| formula | case | theory | remark | change in transition-state energy from the clean surface, with both energies relative to the gas [eV] |
|---|---|---|---|---|
| bond cleavage in N2O* to yield N2* and O* on Ru(0001) with an acetylacetonate adlayer of 2.5 ligands nm⁻² | 1.59 nm² cell, acac: acetylacetonate | rev-vdW-DF2 | this method missed its lab check on clean surfaces' barriers; the clean surface's value is doubtful; the clean surface's cell may differ in width | -0.04 |